DFT results

crystal, space group, method, electronic density of states at the Fermi level N(EF) [per eV per atom]
cubic IrNb₂Hf, "F-43m, no. 216", r2SCAN, 0.78